Simulation summary

TPSS gives the (010) surface of B4PAs2Sb (Cm) (8.5 Å film) an electron affinity χ of 4.71 eV.